[PET-OMat-S (machine-learned potential)] Zr3AlC (Cmcm), Hf at the Zr position (Hf_Zr) (15-fold site), 1 in 18: substitution energy E_sub = 0.01 eV
[DFT-HSE06] Ta2Mn3Si (P6_3/mmc), (10-10)-oriented surface, 4.2 Å film: calculated bandgap = 0.00 eV
[r²SCAN+SOC] BaLaSb (I4/mmm): density of states within about 0.4 eV of the Fermi energy = 1.053 states/eV per atom
[DFT-PBEsol] ordered Hf0.5Ti0.5Ni, (11-20) slab, about 8 Å thick (on the ordered crystal's own axes), with Pd for the outermost Ni: vacuum work function = 4.21 eV
[optB88-vdW] NiAgAl3 (P3m1), neutral Ag-site vacancy (V_Ag), 45-atom cell: density of states within about 0.4 eV of the Fermi energy = 0.227 states/eV per atom
[r²SCAN+rVV10] Sb2AsS2 (C2/m): lattice constant a = 10.89 Å, cell length b = 3.950 Å, unit-cell parameter c = 12.55 Å
[DFT-HSE06] Zr4CuC2N (R-3m), neutral antisite Cu on the N sublattice (Cu_N), 32-atom cell: density of states within about 0.4 eV of the Fermi energy = 0.335 states/eV per atom
[HSE12] ordered PdIn0.75Al0.25 (P4/mmm), (110)-oriented surface, 11.1 Å film: density of states within about 0.2 eV of the Fermi energy = 0.271 states/eV per atom
[r²SCAN+D3(BJ)-ATM] InGeS3, neutral antisite Ge on the S sublattice (Ge_S) (site 3 of 3) in a sheet, 30-atom cell, from the pure elements: energy of formation = 2.51 eV
[DFT-HSE06] Cu3AsS4 (P-43m), N at the S position (N_S), 1 in 16: density of states within about 0.4 eV of the Fermi energy = 0.244 states/eV per atom
[DFT-r2SCAN] AcZn2VN4 (I-42m), (100)-oriented surface, 13.4 Å film: calculated direct band gap = 1.021 eV
[DFT-HSE06] BaCuSeF (P4/nmm), (100)-oriented surface, 4.2 Å film: calculated direct band gap = 1.999 eV [observed: BaCuSeF (P4/nmm): band gap = 3.0 eV (298 K, bulk, undoped)]
[DFT-HSE06] ScIrCoGa (F-43m), La at the Sc position (La_Sc), 1 in 8: substitution energy E_sub = 3.10 eV
[DFT-r2SCAN] MgNi4Ga3 (R-3m), (10-10)-oriented surface, 5.9 Å film: surface energy γ = 1.65 J/m²
[DFT-PBEsol] SiP, neutral Si-site vacancy (V_Si) in a sheet, 64-atom cell: vacuum work function = 5.63 eV
[r²SCAN+D3(BJ)] TaCoTe2 (P2_1/c), 2D slab, 1 layer: cleavage energy E_cl = 0.48 J/m²